{"formula": "Ta2Al3", "sg": "P4/m, tetragonal", "xc": "GGA-PBEsol", "atomic volume [Å^3/atom]": 16.1}
{"formula": "Al2PAs", "sg": "P3m1, trigonal", "case": "+3% [0001] uniaxial strain", "xc": "GFN1-xTB (tight binding)", "atomic volume [Å^3/atom]": 21.9}